Crystal  Symmetry  Case  Theory  Calculated minimum vertical band gap [eV]
ordered Ge0.5Si0.5C  P-4m2  uniaxial strain ∥ [001]: -1%  HSE06@PBE  2.618
InBN2  P-4m2  -1% biaxial strain parallel to (001)  GW (G0W0@PBE)  1.494
Ga2BP3  P3m1  -  GW (G0W0@PBE)  1.650
GaAlSb2  P-4m2  +2.25% biaxial strain in the (001) plane  DFT-PBEsol  0.198